Computed values

* reduced-density amorphous InGaZnO₄ (ρ = 5.24 g cm⁻³), O atom (bonded to 2 In, 1 Ga and 1 Zn; 2.90 Å from the defect) at an O vacancy holding two H (charge 0; as two H on metals; the missing O was bonded to 2 Ga and 2 Zn; nearest metals Ga at 1.8 Å, Zn at 2.1 Å, Ga at 2.7 Å, Zn at 2.7 Å and Zn at 3.6 Å): r2SCAN (remark: such values missed their lab check; a learned potential made the glass; includes a lasting rearrangement of the glass) ¹⁷O QCC (C_Q) -2.40 MHz, η (EFG) 0.69